DFT results

1. wurtzite AlN in P63mc, Si on Al's site next to Ti on Al's site, charge -1, spin 3/2, about C1 symmetry, nucleus: Al with 4 N at 1.84 to 1.95 Å, 2.9 Å from the atom with the most spin: DD-PBE0 on HSE06 geometries e²qQ/h of ²⁷Al -6.43 MHz, atomic spin population (Voronoi partitioning) 0.116 electrons
2. alpha-Al2O3 in #167, Mg–N complex (Mg_Al–N_O), charge -1, spin 1/2, about C1 symmetry, nucleus: Al with 1 N at 1.86 Å and 5 O at 1.86 to 2.01 Å, 1.86 Å from the atom with the most spin: r²SCAN on HSE06 geometries e²qQ/h of ²⁷Al -9.13 MHz, atomic spin population (Voronoi partitioning) -0.002 electrons